compound, symmetry, case, method, remark, result
Nb2AsP, Pc, -, PET-OMAD-S (machine-learned potential), -, transverse elastic wave velocity in the polycrystal 3.353 km/s; elastic Debye temperature θ_D 438.2 K
RhPt2Sn, P4/mmm, -2.4% uniaxial strain along [110], PBEsol+DMFT, -, largest persistent d-electron local moment in the paramagnet 0.123 μ_B; max. d-shell μ_inst 1.200 μ_B; effective mass enhancement 1.105
SrZn2GaGe, Fmm2, -, DFT (PBEsol), doubtful: it relaxed to a cell whose proportions differ from the given one's by over 8%, mean atomic volume 19.5 Å³/atom
Cd3Cu, P4/mmm, -, DFT (PBEsol), without LO-TO splitting, ω_max(Γ) 164 cm⁻¹
HfS, I41md, -, vdW-DF3-opt1, -, mean atomic volume 16.9 Å³/atom
Hg4Se3Te, Cm, -, DFT (PBEsol), -, formation energy per atom -0.18 eV/atom
Ag2AsGaO4, P-3m1, -, DFT (PBEsol), -, elastic modulus C33 377.0 GPa; elastic modulus C44 14.47 GPa; Poisson's ratio from the Hill-averaged bulk and shear moduli 0.375
Cd2Sn2PSb3, C2, -, DFT (PBEsol), -, mean atomic volume 31.7 Å³/atom